Simulation summary

amorphous Ga2O3, O atom (bonded to 4 Ga; 2.66 Å from the defect) at an O vacancy holding two H (charge 0; as two H on metals; the missing O was bonded to 3 Ga; nearest metals Ga at 1.7 Å, Ga at 1.9 Å, Ga at 2.1 Å, Ga at 2.9 Å and Ga at 3.2 Å) | r²SCAN (remark: such values missed their lab check; a learned potential made the glass) | C_Q(¹⁷O): 3.29 MHz | asymmetry parameter of the nuclear quadrupole interaction: 0.27
hydroxylated monoclinic ZrO2(-111), with 4.5 bridging OH per nm², reaction O-[C3H9Si]* + Hf(NMe2)4 → O-Hf(NMe2)3* + [C3H9Si]NMe2 (Hf(NMe2)4 = tetrakis(dimethylamido)hafnium) at a full inhibitor layer of (dimethylamino)trimethylsilane (bound by SiMe3(NMe2) + H* → SiC3H9* + C2H7N; 3.0 per nm²), less one molecule per cell,, 1.33 nm² cell | r2SCAN+rVV10 (remark: not checked against measurements) | energy change of reaction from isolated reactants to adsorbed products: -0.06 eV
second intermediate in the aqueous cleavage of the Si-O bond of Si(OSiH3)2(OH)-OSiH3 (a cluster model of SiO2) by acid hydrolysis with H3O⁺, 3 further explicit waters, etchant at 1 mol/L, associative path; at this point: adduct | ωB97M-V/SMD//B3LYP-D4 (remark: a structure keeps a stray imaginary mode) | Si–O(leaving group) Wiberg bond index: 0.36 | IAO partial charge of the central Si: 1.89 e | IAO partial charge of the leaving oxygen atom: -0.84 e
a-InZnO (In:Zn = 2:1), O atom (bonded to 3 In and 1 Zn at 2.01 to 2.23 Å), defect-free, quenched sample 1 | LAK on r2SCAN geometries (remark: such values missed their lab check; a learned potential made the glass) | C_Q(¹⁷O): -2.80 MHz
Al(CH3) adsorbate on RuAl(100), Al-terminated | RPBE//rev-vdW-DF2 (remark: the same calculation in rev-vdW-DF2 missed its lab check) | formation energy relative to Al(s), CH4(g) and H2(g): 1.39 eV
the gas-phase protolysis Pt(CH2CHCH2)2 + HCl → Pt(CH2CHCH2)Cl + CH3CHCH2 | transition-state theory with Eckart tunneling on ωB97M-V//ωB97X-D3(BJ) (remark: this method missed its lab check on rates; a lower saddle may exist) | log10 per-collision reaction probability (HPL, 100 °C): -14.2 | log10 per-collision reaction probability (HPL, 200 °C): -12.0 | log10 per-collision reaction probability (HPL, 300 °C): -10.5 | log10 per-collision reaction probability (HPL, 400 °C): -9.5
CHNH* dissociation into CH* and NH* on the Co/Si-terminated CoSi(100) surface | RPBE//rev-vdW-DF2 | forward activation barrier from the adsorbed reactant: 1.41 eV
a-InZnO (In:Zn = 1:1), O atom (bonded to 1 In and 3 Zn; 2.56 Å from the defect) at interstitial H (charge -1; as H on metal; nearest metals Zn at 1.8 Å, In at 1.9 Å, Zn at 2.0 Å, Zn at 3.0 Å and In at 3.1 Å) | HSE06 on r2SCAN geometries (remark: such values missed their lab check; a learned potential made the glass; it may ionize in a larger cell; usually not the lowest form at this charge; the sign means little, as η is near 1) | C_Q(¹⁷O): -1.86 MHz